Calculated properties

With Boltzmann equation in PET-MAD, on a structure that the potential relaxed and DFT didn't, we obtain for VFeRuAl in F-43m (temperature: 300) (remark: without scattering by electrons) a MLIP-BTE κl ∥ b at 300 K of 33.75 W m⁻¹ K⁻¹ and a c-axis lattice thermal conductivity at 300 K from the Boltzmann transport equation with a machine-learned potential of 33.75 W m⁻¹ K⁻¹.
With r2SCAN+rVV10, we obtain for Cd₂Ni(BF₄)₂F₆ in P-3 an atomic volume of 11.9 Å^3/atom.
With r²SCAN, we obtain for a MgReN₂(10-10) slab in P6₃/mmc an electron work function of 3.83 eV.
Calculations on Cs₂YCuP₂ in P-4m2 with r2SCAN+rVV10 yield a modulus of rigidity of 13 GPa and a Young's modulus of elasticity of 34 GPa.
With r2SCAN+D4, we obtain for 2H-tantalum disulphide a modulus of rigidity of 30 GPa and a Young's modulus of elasticity of 75 GPa.
With r²SCAN, we obtain for Mn₂Os₃Si in I4/mmm (remark: the magnetic order is undecided) a maximum atomic magnetic moment μ_max of 3.41 μ_B, a magnetic polarization J of 0.89 T, a magnitude of the spin polarisation of the Fermi-level density of states of 98 % and a min(E_non-FM) − EFM of 4 meV per magnetic atom.
With r2SCAN+rVV10, we obtain for CsAuTlIn3 in P4/mmm a heat of formation of -0.25 eV per atom.
With r2SCAN+rVV10, we obtain for AgBS2 in I-42d a magnetic moment per atom of 0.00 μ_B/atom.